| compound | symmetry | theory | result |
|---|---|---|---|
| K₂CsB₄PO₁₀ | P1̄, triclinic | HSE | calculated Eg (direct) 6.70 eV; calculated band gap with SOC 6.68 eV |
| thallium manganese vanadium chloride TlMnVCl₆ | C2, monoclinic | HSE | calculated Eg (direct) 2.31 eV; calculated band gap with SOC 2.23 eV |
| C₅H₇N₃OS₂ | P1̄, triclinic | HSE | calculated Eg (direct) 3.86 eV; calculated band gap with SOC 3.74 eV |
| HfZnPN | R-3m | HSE | calculated Eg (direct) 1.68 eV; calculated band gap with SOC 0.79 eV; calculated SOC-corrected minimum direct gap 1.63 eV |
| CuLuB₅O₁₀ | Ibam, orthorhombic | HSE | calculated Eg (direct) 4.61 eV |
| cesium actinium tantalum oxide CsAcTa₂O₇ | P4/mmm, tetragonal | r²SCAN | calculated Eg (direct) 3.10 eV; calculated band gap with SOC 2.81 eV |
| InLi₂SbBr₆ | R3̄, rhombohedral | HSE | calculated Eg (direct) 2.51 eV; calculated band gap with SOC 2.23 eV; calculated SOC-corrected minimum direct gap 2.23 eV |
| KUO2(CO3) | P63/mmc | HSE | calculated Eg (direct) 3.36 eV |
| cobalt hafnium silicide Co₂HfSi | Cmcm, orthorhombic | r²SCAN | calculated Eg (direct) 0.40 eV; calculated band gap with SOC 0.25 eV |
| tantalum niobium oxide Ta₂NbO₆ | P4₂/mnm, tetragonal | HSE | calculated Eg (direct) 1.08 eV |
| FrAuNpSe3 | Cmcm | HSE | calculated Eg (direct) 1.61 eV |
| sodium manganese titanium sulfide NaMnTiS₃ | P1̄, triclinic | HSE | calculated Eg (direct) 1.75 eV |